Calculated properties

r²SCAN predicts that CuPt2ScSr (I-4m2, #119) has a volume per atom of 20.6 A^3/atom. r²SCAN predicts that CuPdCaSr (Amm2, #38) has a volume per atom of 25.6 A^3/atom. r²SCAN predicts that IrAsP (P21, #4) has a volume per atom of 16.4 A^3/atom. r²SCAN predicts that PtRuScY (F-43m, #216) has a volume per atom of 18.5 A^3/atom. r²SCAN predicts that HfNpBa2O6 (C2/m, #12) has a volume per atom of 15.8 A^3/atom. r²SCAN predicts that PdIr2Nb3 (P4/mmm, #123) has a volume per atom of 16.0 A^3/atom. r²SCAN predicts that TiTaWRu (P4mm) has a volume per atom of 15.7 A^3/atom. r²SCAN predicts that In3IrNi2Mg3 (P-62m, #189) has a volume per atom of 17.0 A^3/atom.